Calculated properties

Al1 As2 Li1 O7 (C2) was studied in NEVPT2, where its energy of Cr³⁺'s ⁴T2 band equals 2.11 eV and its energy of Cr³⁺'s ⁴T1(F) band equals 3.13 eV.

Al1 As1 O4 (Pnma) was studied in NEVPT2, where its energy of Cr³⁺'s ⁴T2 band equals 2.01 eV and its energy of Cr³⁺'s ⁴T1(F) band equals 3.17 eV.

Within NEVPT2, Ge2 Na1 O6 Sc1 (C2/c) is found to have an energy of Cr³⁺'s ⁴T2 band of 1.87 eV and an energy of Cr³⁺'s ⁴T1(F) band of 2.85 eV.

Within NEVPT2, Sr2ScGaO5 (Ima2) is found to have an energy of Cr³⁺'s ⁴T2 band of 1.90 eV and an energy of Cr³⁺'s ⁴T1(F) band of 2.99 eV.

Within NEVPT2, wolframite-type ScTaO₄ (P2/c) (ion: Cr3+, site: Sc) is found to have an energy of Cr³⁺'s ⁴T2 band of 1.78 eV and an energy of Cr³⁺'s ⁴T1(F) band of 2.79 eV.

B2 Li3 O6 Sc1 (P2₁/c) was studied in NEVPT2, where its energy of Cr³⁺'s ⁴T2 band equals 1.97 eV and its energy of Cr³⁺'s ⁴T1(F) band equals 2.97 eV.

Within NEVPT2, Al1 Ge2 Na1 O6 (R3) is found to have an energy of Cr³⁺'s ⁴T2 band of 1.97 eV and an energy of Cr³⁺'s ⁴T1(F) band of 2.96 eV.